MgLaPd (P-62m): theory against experiment

Lattice constant a. Experiment gives 7.718 Å (ZrNiAl type) and 7.736 Å (ZrNiAl type). Calculations give 7.757 Å with r²SCAN.

Lattice constant c. Experiment gives 4.138 Å (ZrNiAl type) and 4.141 Å (ZrNiAl type). Calculations give 4.153 Å with r²SCAN.